DFT results

formula	symmetry	case	method	remark	surface energy [J/m²]
RuB	I41md	(110) surface, 9.0 Å film	rev-vdW-DF2	doubtful: it includes the strain energy of another functional's geometry	3.13